Calculated properties

low-density amorphous InGaZnO4 (5.24 g/cm³), In atom (bonded to 5 O; 2.95 Å from the defect) at interstitial H (charge +1; as a hydroxyl; nearest metals Zn at 2.4 Å, In at 2.6 Å, Zn at 2.6 Å, Zn at 2.8 Å and In at 2.9 Å) | r²SCAN (remark: such values missed their lab check, which had only other elements; a learned potential made the glass) | quadrupole coupling C_Q of ¹¹⁵In: 125 MHz | field-gradient asymmetry η: 0.36